Relaxed structures from a DFT study of Sn on Zn's site at the threading edge (a-type) dislocation in ZnO (P63mc)

They can include metastable forms and reference structures, such as a clean host or a free molecule. Learned potentials proposed many of the starting structures, and made any amorphous part.

The defect in the dipole's cell (O340SnZn339), relaxed in r2SCAN:
680
Lattice="27.3351 0 0 1.646 28.0585 -0.0001 0 0 10.4225" pbc="T T T"
Zn 19.641 0.196 -0.001
Zn 23.028 0.24 -0.001
Zn 16.256 0.287 0
Zn 19.812 16.947 0.033
Zn 22.801 16.945 0.03
Zn 15.498 20.336 0.017
Zn 27.108 20.335 0.015
Zn 2.877 20.478 0.003
Zn 12.411 20.476 0.006
Zn 6.053 20.552 0
Zn 9.247 20.552 0.001
Zn 28.333 23.132 0.011
Zn 14.273 23.158 0.012
Zn 4.327 23.256 0
Zn 10.97 23.269 0.002
Zn 22.995 25.546 0.018
Zn 19.58 25.564 0.019
Zn 26.464 25.731 0.008
Zn 16.122 25.782 0.009
Zn 2.559 25.877 0.001
Zn 12.719 25.934 0.002
Zn 18.473 20.126 0.071
Zn 24.131 20.123 0.071
Zn 21.291 22.881 0.122
Zn 17.443 23.084 0.13
Zn 25.137 23.057 0.126
O 21.305 19.858 1.551
O 11.965 8.844 1.949
O 3.349 8.888 1.943
O 9.117 9.218 1.936
O 6.183 9.272 1.925
O 19.768 11.299 1.949
O 22.869 11.3 1.948
O 25.938 11.456 1.949
O 1.612 11.704 1.947
O 13.688 11.676 1.95
O 4.563 12.004 1.937
O 10.739 11.961 1.942
O 7.666 12.118 1.944
O 21.312 14.122 1.93
O 18.275 14.255 1.943
O 24.35 14.256 1.941
O 27.342 14.528 1.95
O 3.003 14.778 1.949
O 16.864 17.352 1.941
O 25.75 17.352 1.939
O 16.257 0.248 1.991
O 19.641 0.167 1.99
O 23.029 0.199 1.99
O 26.467 0.342 1.983
O 12.831 0.44 1.988
O 2.583 0.527 1.983
O 9.405 0.635 1.989
O 6.011 0.666 1.988
O 17.965 2.916 1.977
O 21.332 2.888 1.976
O 24.718 2.946 1.975
O 14.579 3.031 1.978
O 0.812 3.09 1.975
O 11.149 3.24 1.982
O 4.266 3.301 1.982
O 7.707 3.46 1.996
O 19.67 5.633 1.966
O 23 5.64 1.965
O 16.338 5.705 1.967
O 26.354 5.726 1.965
O 2.418 5.9 1.965
O 12.972 5.857 1.968
O 9.532 6.141 1.981
O 5.884 6.212 1.982
O 21.326 8.436 1.955
O 18.145 8.485 1.956
O 24.509 8.492 1.954
O 15.01 8.63 1.955
O 27.648 8.651 1.953
O 16.7 11.447 1.951
O 15.283 14.514 1.952
O 12.291 14.75 1.952
O 6.091 14.922 1.953
O 9.225 14.911 1.954
O 22.797 17.046 1.966
O 19.818 17.052 1.969
O 1.426 17.573 1.959
O 13.858 17.559 1.962
O 4.513 17.717 1.959
O 10.788 17.707 1.961
O 7.654 17.761 1.961
O 18.56 20.208 2.002
O 24.042 20.201 2.002
O 27.056 20.35 1.973
O 15.55 20.355 1.976
O 2.856 20.48 1.968
O 6.048 20.548 1.967
O 9.253 20.549 1.968
O 12.432 20.481 1.971
O 17.738 22.938 2.023
O 24.849 22.916 2.021
O 14.34 23.131 1.993
O 28.269 23.101 1.99
O 4.311 23.237 1.98
O 7.653 23.287 1.978
O 10.986 23.253 1.981
O 19.592 25.516 2.011
O 22.984 25.498 2.01
O 16.158 25.711 1.996
O 26.431 25.657 1.993
O 2.546 25.84 1.986
O 12.733 25.906 1.99
O 5.962 25.973 1.983
O 9.346 25.995 1.985
O 21.291 22.725 2.083
Zn 19.917 18.906 2.548
Zn 22.689 18.897 2.546
Zn 16.246 2.14 2.599
Zn 19.642 2.055 2.599
Zn 23.038 2.088 2.598
Zn 26.466 2.228 2.597
Zn 12.818 2.332 2.598
Zn 2.585 2.414 2.596
Zn 9.382 2.533 2.598
Zn 6.019 2.561 2.599
Zn 17.987 4.791 2.593
Zn 21.336 4.763 2.593
Zn 24.695 4.822 2.592
Zn 14.623 4.907 2.592
Zn 0.755 4.965 2.59
Zn 11.201 5.116 2.595
Zn 4.206 5.175 2.595
Zn 7.701 5.365 2.599
Zn 19.721 7.497 2.594
Zn 22.934 7.504 2.593
Zn 16.533 7.562 2.594
Zn 26.128 7.581 2.592
Zn 1.918 7.715 2.589
Zn 13.411 7.684 2.592
Zn 4.922 7.911 2.587
Zn 10.389 7.866 2.592
Zn 18.186 10.337 2.593
Zn 21.319 10.289 2.592
Zn 24.455 10.345 2.591
Zn 15.112 10.483 2.591
Zn 27.532 10.503 2.589
Zn 3.204 10.734 2.581
Zn 12.103 10.694 2.585
Zn 9.157 11.048 2.601
Zn 6.144 11.095 2.596
Zn 19.751 13.14 2.587
Zn 22.875 13.142 2.586
Zn 16.687 13.294 2.587
Zn 25.944 13.303 2.585
Zn 13.694 13.53 2.587
Zn 1.602 13.556 2.584
Zn 4.594 13.84 2.594
Zn 10.703 13.801 2.596
Zn 7.654 13.952 2.603
Zn 21.306 15.941 2.582
Zn 18.222 16.091 2.582
Zn 24.394 16.091 2.58
Zn 15.277 16.367 2.593
Zn 27.343 16.38 2.591
Zn 3.021 16.624 2.597
Zn 12.268 16.597 2.598
Zn 6.097 16.768 2.601
Zn 9.203 16.757 2.602
Zn 16.976 19.187 2.615
Zn 25.629 19.185 2.613
Zn 1.339 19.425 2.601
Zn 13.94 19.411 2.604
Zn 4.474 19.572 2.599
Zn 7.65 19.618 2.6
Zn 10.82 19.562 2.601
Zn 19.438 21.933 2.588
Zn 23.143 21.919 2.586
Zn 15.966 22.171 2.639
Zn 26.629 22.162 2.636
Zn 2.662 22.336 2.599
Zn 12.626 22.336 2.603
Zn 5.995 22.412 2.597
Zn 9.31 22.412 2.599
Zn 21.284 24.654 2.649
Zn 17.828 24.834 2.645
Zn 24.746 24.808 2.643
Zn 14.393 25.012 2.61
Zn 28.205 24.979 2.607
Zn 4.288 25.112 2.601
Zn 11.015 25.127 2.604
Zn 7.658 25.16 2.602
Zn 19.578 27.426 2.609
Zn 22.986 27.406 2.609
Zn 16.144 27.608 2.609
Zn 26.429 27.55 2.608
Zn 2.548 27.726 2.601
Zn 12.718 27.795 2.603
Zn 5.974 27.857 2.6
Zn 9.346 27.878 2.603
Zn 7.632 8.37 2.767
O 4.903 7.91 4.541
O 10.395 7.864 4.549
O 3.21 10.736 4.547
O 6.163 11.049 4.543
O 9.133 10.993 4.55
O 19.747 13.134 4.547
O 22.878 13.137 4.546
O 25.957 13.293 4.549
O 21.305 15.93 4.53
O 18.212 16.074 4.54
O 24.404 16.075 4.538
O 19.904 18.875 4.526
O 22.702 18.867 4.524
O 19.642 2.067 4.587
O 23.037 2.103 4.585
O 16.247 2.152 4.587
O 26.464 2.249 4.583
O 12.819 2.346 4.588
O 2.584 2.433 4.585
O 9.386 2.532 4.593
O 6.015 2.561 4.592
O 17.99 4.803 4.574
O 21.336 4.777 4.573
O 24.693 4.839 4.572
O 14.626 4.921 4.575
O 0.752 4.983 4.572
O 11.2 5.129 4.583
O 4.211 5.192 4.582
O 7.708 5.325 4.6
O 19.722 7.504 4.561
O 22.932 7.511 4.56
O 16.535 7.565 4.559
O 26.124 7.586 4.556
O 1.911 7.717 4.55
O 13.413 7.684 4.555
O 7.617 8.056 4.604
O 18.18 10.334 4.555
O 21.318 10.289 4.554
O 24.458 10.343 4.554
O 15.103 10.475 4.556
O 27.539 10.496 4.553
O 12.093 10.69 4.552
O 16.673 13.282 4.551
O 1.615 13.549 4.553
O 13.68 13.52 4.556
O 4.609 13.822 4.552
O 10.686 13.778 4.556
O 7.653 13.928 4.555
O 15.272 16.357 4.563
O 27.348 16.372 4.56
O 3.028 16.614 4.562
O 12.261 16.585 4.565
O 9.199 16.744 4.565
O 6.1 16.756 4.563
O 16.995 19.184 4.577
O 25.611 19.185 4.575
O 1.328 19.419 4.574
O 13.952 19.404 4.576
O 4.47 19.566 4.571
O 7.65 19.612 4.572
O 10.824 19.554 4.573
O 19.43 21.934 4.61
O 23.15 21.921 4.61
O 15.997 22.186 4.628
O 26.6 22.181 4.625
O 2.653 22.34 4.589
O 12.635 22.338 4.591
O 5.993 22.416 4.582
O 9.312 22.415 4.583
O 21.284 24.624 4.643
O 17.824 24.816 4.633
O 24.75 24.794 4.631
O 14.397 25.02 4.6
O 28.202 24.993 4.597
O 4.284 25.124 4.589
O 11.017 25.135 4.591
O 7.658 25.17 4.587
O 19.578 27.426 4.604
O 22.986 27.407 4.603
O 16.145 27.616 4.6
O 26.427 27.563 4.597
O 2.546 27.746 4.59
O 12.721 27.805 4.594
O 5.972 27.87 4.589
O 9.346 27.887 4.591
Zn 5.94 6.263 5.141
Zn 19.802 17.005 5.126
Zn 22.812 17 5.127
Zn 18.569 20.192 5.147
Zn 24.035 20.185 5.145
Zn 19.641 0.191 5.213
Zn 23.027 0.225 5.209
Zn 16.257 0.273 5.209
Zn 26.47 0.373 5.205
Zn 12.826 0.465 5.206
Zn 2.587 0.554 5.203
Zn 9.403 0.647 5.204
Zn 6.01 0.678 5.204
Zn 17.964 2.934 5.2
Zn 21.332 2.907 5.2
Zn 14.577 3.05 5.196
Zn 24.719 2.968 5.197
Zn 0.816 3.115 5.193
Zn 4.273 3.326 5.192
Zn 11.145 3.26 5.194
Zn 7.706 3.443 5.196
Zn 19.668 5.639 5.191
Zn 23.001 5.647 5.189
Zn 16.332 5.708 5.186
Zn 26.361 5.732 5.181
Zn 2.44 5.907 5.164
Zn 12.957 5.86 5.172
Zn 9.495 6.163 5.152
Zn 21.325 8.43 5.193
Zn 18.144 8.476 5.193
Zn 24.51 8.484 5.191
Zn 15.01 8.616 5.191
Zn 27.646 8.638 5.189
Zn 11.972 8.834 5.19
Zn 3.335 8.883 5.186
Zn 6.187 9.233 5.196
Zn 9.094 9.168 5.205
Zn 19.763 11.283 5.194
Zn 22.873 11.285 5.194
Zn 16.69 11.429 5.194
Zn 25.947 11.439 5.192
Zn 1.617 11.691 5.189
Zn 13.681 11.661 5.191
Zn 10.722 11.935 5.193
Zn 4.575 11.983 5.191
Zn 7.665 12.1 5.202
Zn 21.312 14.097 5.2
Zn 18.26 14.227 5.191
Zn 24.366 14.228 5.19
Zn 15.266 14.495 5.191
Zn 27.358 14.511 5.189
Zn 12.274 14.732 5.198
Zn 3.018 14.763 5.196
Zn 6.096 14.911 5.203
Zn 9.218 14.9 5.204
Zn 16.852 17.327 5.209
Zn 25.762 17.329 5.208
Zn 13.844 17.545 5.205
Zn 1.439 17.562 5.203
Zn 4.519 17.711 5.207
Zn 10.78 17.7 5.209
Zn 7.653 17.758 5.209
Zn 15.543 20.347 5.219
Zn 27.063 20.345 5.217
Zn 2.859 20.481 5.211
Zn 12.429 20.48 5.213
Zn 6.048 20.552 5.21
Zn 9.252 20.552 5.211
Zn 21.29 22.709 5.184
Zn 28.276 23.127 5.222
Zn 14.334 23.152 5.224
Zn 4.312 23.253 5.21
Zn 7.653 23.3 5.209
Zn 10.986 23.266 5.211
Zn 19.594 25.543 5.234
Zn 22.982 25.525 5.234
Zn 16.145 25.739 5.228
Zn 26.443 25.689 5.227
Zn 2.552 25.869 5.212
Zn 12.728 25.926 5.213
Zn 5.964 25.993 5.208
Zn 9.344 26.012 5.209
Zn 17.763 22.947 5.253
Zn 24.826 22.927 5.25
Zn 21.306 19.658 5.586
O 9.117 9.218 7.147
O 6.183 9.272 7.136
O 4.564 12.004 7.148
O 24.36 14.223 7.149
O 22.805 16.947 7.088
O 19.809 16.952 7.088
O 18.561 20.166 7.122
O 24.041 20.159 7.119
O 16.261 0.247 7.201
O 19.641 0.166 7.203
O 23.025 0.198 7.2
O 26.466 0.341 7.195
O 12.832 0.439 7.198
O 2.584 0.527 7.194
O 9.405 0.636 7.2
O 6.011 0.666 7.199
O 17.965 2.915 7.188
O 21.332 2.887 7.187
O 24.717 2.944 7.186
O 14.579 3.03 7.189
O 0.813 3.089 7.186
O 11.149 3.24 7.193
O 4.267 3.3 7.193
O 7.707 3.46 7.207
O 19.669 5.63 7.177
O 23 5.636 7.176
O 16.337 5.702 7.177
O 26.354 5.723 7.175
O 2.419 5.898 7.176
O 12.972 5.855 7.179
O 9.532 6.141 7.192
O 5.885 6.212 7.193
O 21.326 8.429 7.166
O 18.143 8.478 7.166
O 24.511 8.486 7.165
O 15.008 8.626 7.165
O 27.65 8.647 7.163
O 11.965 8.843 7.16
O 3.349 8.887 7.154
O 19.766 11.282 7.157
O 22.871 11.284 7.156
O 16.695 11.435 7.16
O 25.942 11.444 7.158
O 1.613 11.703 7.158
O 13.687 11.675 7.161
O 10.738 11.961 7.153
O 7.666 12.118 7.155
O 21.312 14.092 7.153
O 18.265 14.222 7.151
O 15.281 14.512 7.161
O 27.344 14.526 7.159
O 3.004 14.778 7.159
O 12.29 14.75 7.162
O 6.091 14.921 7.163
O 9.225 14.911 7.164
O 16.875 17.345 7.179
O 25.74 17.346 7.176
O 1.426 17.573 7.168
O 13.858 17.56 7.171
O 4.513 17.716 7.17
O 10.787 17.707 7.172
O 7.654 17.761 7.172
O 15.529 20.363 7.182
O 27.076 20.358 7.179
O 2.864 20.48 7.176
O 6.05 20.548 7.176
O 9.251 20.549 7.177
O 12.424 20.481 7.178
O 21.293 22.69 7.19
O 14.34 23.135 7.206
O 28.27 23.106 7.203
O 4.312 23.237 7.189
O 7.653 23.287 7.187
O 10.986 23.253 7.191
O 19.596 25.512 7.229
O 22.981 25.494 7.228
O 16.16 25.704 7.219
O 26.43 25.651 7.217
O 2.547 25.841 7.198
O 12.732 25.907 7.202
O 5.963 25.973 7.194
O 9.345 25.996 7.196
O 17.791 22.9 7.258
O 24.8 22.88 7.254
O 21.305 19.841 7.512
Zn 19.683 18.721 7.741
Zn 22.921 18.715 7.742
Zn 23.096 21.847 7.726
Zn 19.49 21.858 7.729
Zn 16.247 2.138 7.807
Zn 19.641 2.054 7.809
Zn 23.036 2.086 7.807
Zn 26.466 2.227 7.806
Zn 12.818 2.331 7.807
Zn 2.585 2.414 7.807
Zn 9.382 2.533 7.809
Zn 6.019 2.561 7.809
Zn 17.987 4.79 7.804
Zn 21.336 4.761 7.804
Zn 24.696 4.82 7.803
Zn 14.622 4.906 7.803
Zn 0.756 4.963 7.801
Zn 11.201 5.115 7.805
Zn 4.206 5.174 7.806
Zn 7.701 5.365 7.809
Zn 19.72 7.494 7.805
Zn 22.935 7.5 7.804
Zn 16.531 7.558 7.805
Zn 26.13 7.577 7.803
Zn 1.92 7.713 7.801
Zn 13.409 7.682 7.803
Zn 4.923 7.911 7.798
Zn 10.389 7.865 7.803
Zn 18.182 10.329 7.804
Zn 21.319 10.28 7.803
Zn 24.459 10.336 7.803
Zn 15.106 10.477 7.803
Zn 27.538 10.496 7.8
Zn 3.205 10.734 7.792
Zn 12.101 10.693 7.795
Zn 9.157 11.048 7.812
Zn 6.144 11.095 7.807
Zn 19.746 13.12 7.798
Zn 22.88 13.122 7.798
Zn 16.672 13.278 7.799
Zn 25.958 13.287 7.797
Zn 13.691 13.529 7.797
Zn 1.605 13.556 7.795
Zn 4.595 13.84 7.805
Zn 10.702 13.801 7.806
Zn 7.654 13.951 7.814
Zn 21.306 15.916 7.789
Zn 18.215 16.047 7.795
Zn 24.403 16.047 7.793
Zn 15.271 16.363 7.801
Zn 27.349 16.377 7.799
Zn 3.022 16.625 7.806
Zn 12.268 16.598 7.808
Zn 6.098 16.767 7.812
Zn 9.202 16.756 7.813
Zn 16.956 19.211 7.793
Zn 25.649 19.21 7.791
Zn 1.349 19.426 7.809
Zn 13.93 19.413 7.812
Zn 4.478 19.572 7.809
Zn 7.65 19.618 7.811
Zn 10.816 19.562 7.811
Zn 15.995 22.187 7.781
Zn 26.602 22.179 7.778
Zn 2.66 22.336 7.799
Zn 12.629 22.336 7.802
Zn 5.995 22.412 7.805
Zn 9.31 22.412 7.807
Zn 21.284 24.599 7.791
Zn 17.832 24.798 7.814
Zn 24.742 24.774 7.814
Zn 14.392 25.012 7.818
Zn 28.207 24.98 7.817
Zn 4.288 25.112 7.81
Zn 11.015 25.126 7.813
Zn 7.659 25.16 7.812
Zn 19.58 27.417 7.817
Zn 22.984 27.397 7.816
Zn 26.425 27.548 7.807
Zn 16.148 27.606 7.808
Zn 2.548 27.727 7.809
Zn 12.719 27.796 7.811
Zn 5.974 27.858 7.81
Zn 9.346 27.878 7.813
Zn 7.632 8.37 7.979
O 21.306 15.929 9.746
O 19.78 18.763 9.719
O 22.824 18.763 9.719
O 19.642 2.07 9.798
O 23.037 2.112 9.795
O 16.247 2.161 9.797
O 26.466 2.257 9.793
O 2.585 2.436 9.796
O 12.817 2.353 9.798
O 9.386 2.534 9.804
O 6.016 2.563 9.803
O 17.99 4.807 9.785
O 21.335 4.78 9.784
O 24.693 4.842 9.783
O 14.625 4.924 9.786
O 0.753 4.985 9.783
O 11.199 5.132 9.793
O 4.211 5.193 9.793
O 7.708 5.325 9.811
O 19.721 7.505 9.772
O 22.932 7.512 9.771
O 16.534 7.565 9.77
O 26.125 7.587 9.768
O 1.912 7.718 9.762
O 13.412 7.685 9.766
O 4.903 7.909 9.752
O 10.394 7.864 9.76
O 7.617 8.056 9.815
O 18.179 10.333 9.767
O 21.318 10.29 9.767
O 24.46 10.342 9.766
O 15.102 10.474 9.767
O 27.54 10.495 9.765
O 3.211 10.735 9.758
O 12.091 10.69 9.763
O 6.163 11.047 9.753
O 9.133 10.992 9.76
O 19.74 13.129 9.759
O 22.884 13.131 9.759
O 16.668 13.28 9.764
O 25.961 13.29 9.761
O 1.618 13.547 9.763
O 13.677 13.517 9.766
O 4.611 13.819 9.763
O 10.684 13.776 9.767
O 7.653 13.926 9.766
O 18.228 16.071 9.756
O 24.388 16.073 9.754
O 15.264 16.35 9.77
O 27.355 16.366 9.767
O 3.033 16.608 9.772
O 12.255 16.58 9.774
O 9.197 16.741 9.775
O 6.102 16.753 9.774
O 16.956 19.193 9.77
O 25.649 19.194 9.768
O 1.354 19.408 9.783
O 13.925 19.393 9.786
O 10.812 19.55 9.784
O 4.481 19.561 9.782
O 7.65 19.609 9.783
O 19.821 21.567 9.776
O 22.779 21.57 9.777
O 15.925 22.168 9.797
O 26.671 22.163 9.794
O 2.68 22.333 9.793
O 12.607 22.33 9.795
O 5.998 22.414 9.791
O 9.305 22.413 9.792
O 21.283 24.66 9.818
O 17.816 24.819 9.825
O 24.757 24.793 9.824
O 14.391 25.022 9.815
O 28.207 24.995 9.812
O 4.287 25.126 9.8
O 11.014 25.137 9.802
O 7.658 25.171 9.798
O 19.573 27.436 9.815
O 22.991 27.417 9.814
O 16.143 27.638 9.804
O 26.428 27.585 9.801
O 2.547 27.75 9.8
O 12.719 27.809 9.804
O 5.972 27.872 9.8
O 9.345 27.89 9.802
Sn 21.302 20.074 9.969
Zn 26.476 0.385 10.417
Zn 12.82 0.477 10.418
Zn 2.589 0.558 10.415
Zn 6.01 0.68 10.415
Zn 9.401 0.651 10.416
Zn 17.965 2.938 10.411
Zn 21.331 2.911 10.411
Zn 24.72 2.972 10.408
Zn 0.818 3.119 10.405
Zn 14.576 3.054 10.408
Zn 4.274 3.328 10.403
Zn 11.142 3.263 10.405
Zn 7.705 3.444 10.408
Zn 19.668 5.641 10.403
Zn 23.002 5.648 10.401
Zn 16.332 5.709 10.397
Zn 26.362 5.733 10.393
Zn 2.442 5.909 10.376
Zn 12.956 5.861 10.383
Zn 9.493 6.165 10.363
Zn 5.941 6.263 10.353
Zn 21.325 8.429 10.405
Zn 18.143 8.475 10.405
Zn 24.511 8.483 10.403
Zn 15.009 8.615 10.403
Zn 27.647 8.637 10.401
Zn 11.971 8.834 10.401
Zn 3.336 8.883 10.398
Zn 6.187 9.232 10.407
Zn 9.093 9.168 10.417
Zn 19.761 11.277 10.409
Zn 22.874 11.28 10.409
Zn 16.688 11.426 10.407
Zn 25.948 11.436 10.405
Zn 1.618 11.69 10.401
Zn 13.679 11.659 10.403
Zn 10.721 11.934 10.405
Zn 4.576 11.981 10.402
Zn 7.665 12.098 10.414
Zn 21.312 14.08 10.399
Zn 18.253 14.22 10.406
Zn 24.372 14.222 10.405
Zn 15.26 14.49 10.405
Zn 27.363 14.507 10.404
Zn 12.271 14.728 10.41
Zn 3.021 14.759 10.408
Zn 6.097 14.909 10.415
Zn 9.217 14.898 10.416
Zn 16.846 17.319 10.397
Zn 25.767 17.322 10.396
Zn 13.837 17.535 10.42
Zn 1.445 17.552 10.419
Zn 4.522 17.707 10.419
Zn 10.777 17.696 10.421
Zn 7.653 17.756 10.42
Zn 7.652 23.302 10.421
Zn 5.965 25.996 10.419
Zn 9.342 26.015 10.42
